ZrCl₄ on AlN(101̄0) capped by one F per surface Al and one H per surface N, coverage 1.08 per nm², intact
functional: r²SCAN+rVV10
remark: not checked against measurements
adsorption energy (negative if bound): -1.40 eV